Simulation summary

r2SCAN+D4 run on AlGeSe3 (space group P-31m) finished: energy of formation = -0.62 eV/atom